Simulation summary

When Au₅Sn (P2/m) is calculated with DFT-PBEsol, the bulk modulus is 143 GPa.
When Fe₃GaGe₂ (P6/mmm) is calculated with PET-OMat-S (machine-learned potential), the bulk modulus is 127 GPa.
We ran DFT-PBEsol on KAu2AsO4 (I222) and found that its bulk modulus is 30 GPa.
When ScTi₃N₄ (P6₃/mmc) (cell parameters taken from YTi₃N₄) is calculated with DFT (r2SCAN), the bulk modulus is 208 GPa.
We ran PET-OMAD-S (machine-learned potential) on V₂Pd (Cmcm) and found that its bulk modulus is 200 GPa.
When Cu₂SiTe₃ (Imm2) is calculated with DFT (r2SCAN), the bulk modulus is 58 GPa.
When TiSiO₄ (Cmmm) is calculated with hybrid DFT (HSE06), the bulk modulus is 274 GPa.
We ran PBEsol+D3 on O₂ClF (Cc) and found that its bulk modulus is 16 GPa.
When CuAg₇ (I4/mmm) is calculated with SevenNet-0 (machine-learned potential) (remark: doubtful), the bulk modulus is 93 GPa.
We ran SevenNet-0 (machine-learned potential) on Sc₂V₃Rh (R3̄m) and found that its bulk modulus is 130 GPa.
We ran DFT-PBEsol on Rb₃ReH₆ (Fm3̄m) and found that its bulk modulus is 24 GPa.
When La₂FeAlO₆ (C2/m) is calculated with MACE-MPA-0 (machine-learned potential), the bulk modulus is 162 GPa.
We ran SevenNet-0 (machine-learned potential) on BiGaCl6 (R-3) and found that its bulk modulus is 16 GPa.
When Lu₄AlSiNO₈ (P2₁/c) is calculated with DFT (r2SCAN), the bulk modulus is 156 GPa.
We ran PET-OMat-S (machine-learned potential) on LiSmSe₂ (R3̄m) and found that its bulk modulus is 40 GPa.
When VNi₃ (P6₃/mmc) is calculated with hybrid DFT (HSE06), the bulk modulus is 238 GPa.